formula	case	functional	remark	result
4H-SiC	O–Sc defect pair (O_i–Sc_Si), 4H polytype, charge -3, on the Si site with 4 C at 1.88 to 1.89 Å, atom: C with 3 Si at 1.79 to 1.86 Å and 1 Sc at 2.17 Å, 2.2 Å from the defect	PBEsol ΔSCF on r2SCAN geometries	such values missed their lab check	C 1s core-level shift relative to the same site in the perfect crystal -2.45 eV; C 1s core-level binding energy shift relative to the average over C sites in the perfect crystal -2.47 eV
dissociation of adsorbed AlCl3 into adsorbed AlCl2 and Cl on CO-precovered Al/Co-terminated CoAl(110) (6.6 CO/nm²)	0.91 nm² cell	harmonic transition-state theory on r2SCAN+rVV10//rev-vdW-DF2	the same calculation in rev-vdW-DF2 missed its lab check on clean surfaces' barriers; the layer rearranges into a higher form than its reference, and a lower one may exist; the saddle has no imaginary mode on a rigid slab; the slab's lower magnetic state isn't used; may be too fast, as any rise to the separated fragments isn't counted	decadic logarithm of the forward rate coefficient in s⁻¹ at 200 °C -0.6; decadic logarithm of the forward rate coefficient in s⁻¹ at 300 °C 1.7; decadic logarithm of the forward rate coefficient in s⁻¹ at 400 °C 3.3